DFT results

Within RPBE//rev-vdW-DF2, the reaction Ti(cyclo[CCHCHCHCH])(N(CH3)2)3* → Ti(N(CH3)2)3* + cyclo[CCHCHCHCH]* on N/Ti-terminated TiN(100) (remark: this method puts whole depositions too far uphill) is found to have a ΔE_r (each adsorbed species calculated separately) of 0.79 eV. Within r2SCAN+rVV10, an inhibitor layer of (dimethylamino)trimethylsilane (bound by SiMe3(NMe2) → SiC5H14N* + ½ H2) on clean (110) facet of W (1.48 nm² cell, 0.7 molecules per nm²) is found to have a ⟨d(Si–W)⟩ for bonds to the surface of 3.15 Å, a ⟨d(C–W)⟩ for bonds to the surface of 2.36 Å, a ⟨d(N–W)⟩ for bonds to the surface of 2.36 Å, a mean charge of a molecule's largest adsorbed fragment from Bader analysis of -0.60 e and a change in surface dipole moment per simulation cell from the uninhibited surface (positive when its positive end faces outward) of 0.89 e Å. The H_i–Va_Si complex in alpha-quartz silica (#154) (charge -1, atom: O with 1 H at 1.07 Å and 1 Si at 1.58 Å, 1.1 Å from the defect) was studied in HSE06 ΔSCF on r2SCAN geometries (remark: such values missed their lab check), where its O 1s core-level shift (CLS) referenced to the ideal bulk crystal equals -2.47 eV. Within HSE06-D3//r2SCAN+rVV10, CF2/hydroxylated wz-ZnO(0001) with a bridging OH coverage of 5.6 nm⁻² (coverage 0.92 per nm², reacted: split into CF (on O and Zn) and F (on Zn), 1 C-F bond opened) (remark: not checked against measurements; the slab has an unscreened polarization field; other products may be lower) is found to have a reactive adsorption energy relative to the gas-phase molecule (negative = exothermic) of -3.84 eV. Within DFT-LDA, Hf0.5Zr0.5O2:Pb (9.38 cat%) in the monoclinic P21/c phase with compensating V_O on 4.69% of sites (stress-free, one quasi-random Zr15Hf14Pb3O61 cell) (remark: not checked against measurements) is found to have a shortest pseudocubic lattice parameter of 5.119 Å, an intermediate edge length of the pseudocubic cell of 5.131 Å and a longest pseudocubic lattice parameter of 5.264 Å. Al-segregated Mo(110)/TiN(001) coincidence interface (substituting for Mo 3.2 Å from the interface plane, one solute atom per 0.84 nm², matched at 12:10 surface cells, rotated by 26.2°, TiN strained by -1.9% and -4.1%) was studied in r2SCAN meta-GGA (remark: not checked against measurements; an idealized interface, with no sites tried inside the TiN), where its impurity segregation energy with respect to the substitutional position in bulk Mo (negative = attractive) equals 0.03 eV. the gas-phase reaction BBr3(PH3) → BBr3 + PH3 was studied in ωB97M-V//PBE0-D3(BJ) (remark: this method missed its lab check), where its bond strength as the dissociation enthalpy at T = 298 K equals 41.3 kJ mol⁻¹, its Δ_rG (298 K, 1 bar) equals -4 kJ mol⁻¹, its Δ_rG (500 K, 1 bar) equals -35 kJ mol⁻¹ and its Δ_rG (700 K, 1 bar) equals -65 kJ mol⁻¹. polar orthorhombic (Pca21) ZrO2 with Gd on 6.25% of the cation sites and Ta on 6.25% of the cation sites (stress-free, one quasi-random Zr28Gd2Ta2O64 cell) was studied in DFT-LDA, where its mean static dielectric constant at fixed strain equals 25.1, its static relative permittivity ε_r along the long axis a at constant strain equals 21.7, its low-frequency dielectric constant along [010], clamped cell equals 27.6 and its low-frequency dielectric constant along [001], the polar axis, at constant strain equals 26.0.